Task: estimate the HSE06 result for La<sub>4</sub>Y<sub>4</sub>Sc in No. 139 (remark: doubtful: it includes the strain energy of another functional's geometry).
Answer: E<sub>form</sub> 0.09 eV/atom

Q: What does PET-MAD-S 1.6 (machine-learned potential) give for silicon incorporated on the tin sublattice (Si<sub>Sn</sub>) in In<sub>7</sub>Sn<sub>2</sub> in No. 162 (1 in 6) (remark: doubtful: it relaxed to a cell whose proportions differ from the given one's by over 8%)?
A: The substitution energy is 0.92 eV.

Q: What does HSE06 give for a neutral vacancy on the carbon sublattice (V<sub>C</sub>) in Zr<sub>3</sub>AlCN in No. 164 (36-atom cell, from the pure elements) (remark: doubtful: it includes the strain energy of another functional's geometry)?
A: The formation energy E<sub>f</sub> is 2.65 eV.

Q: What does HSE06+D3(BJ) give for a 2D sheet of LaAt<sub>3</sub> in No. 63 (2 layers)?
A: The valence band maximum below the vacuum level is 5.92 eV.